Computed values

Task: estimate the DFT-LDA result for Sb_S in a sheet of Nb₂CS₂ (7.14% Sb-doped).
Answer: density of states within about 0.4 eV of the Fermi level 0.277 states/eV per atom

Task: estimate the GGA-PBEsol result for the (100) facet of Si₂C [#44] (6.5 Å slab).
Answer: calculated band gap 0.28 eV

Task: estimate the DFT-LDA result for the (100) facet of OsSb₂ [#58] (11.9 Å slab).
Answer: work function 4.63 eV

Q: What does GGA-PBE give for the (110) facet of zincblende HgTe (13.8 Å slab)?
A: The electron affinity is 4.07 eV.
When HgTe (F-43m) is measured, the electron affinity is 5.5 eV.

Task: estimate the GGA-PBEsol result for the (001) facet of beta-Co (20.8 Å slab).
Answer: work function 4.78 eV
Measurements on Co (fcc, Fm-3m) find a work function of 5 eV.

Task: estimate the GGA-PBE result for Ga₂ScAlO₆ [#1].
Answer: calculated band gap 3.06 eV

Q: What does GGA-PBEsol give for pyrite-type IrO₂?
A: The energy of formation is -0.81 eV/atom.
When IrO2 (TiO2 type, P42/mnm) is measured, the formation enthalpy is -57.7 kcal/mol (298 K).

Task: estimate the TPSS result for the (010) surface of SnGe2Te3 [Cm] (8.6 Å film) (remark: doubtful: it includes the strain energy of another functional's geometry).
Answer: surface energy 0.22 J/m2

Q: What does PBE+D3 give for the (010) facet of MgZnO₂ [#65] (3.9 Å slab)?
A: The work function is 4.40 eV.

Q: What does GGA-PBEsol give for the (110) facet of B2 CoFe [#221] (4.0 Å slab)?
A: The work function is 4.89 eV.

Q: What does GGA-PBEsol give for neutral V_Al in C16 Al₂Cu (24-atom host supercell, Al-rich regime)?
A: The defect formation energy is 1.49 eV.

Task: estimate the PBE0 result for GaAlSb2 [R3m].
Answer: calculated widest gap near the Fermi level 1.753 eV and calculated gap between filled and empty levels 1.753 eV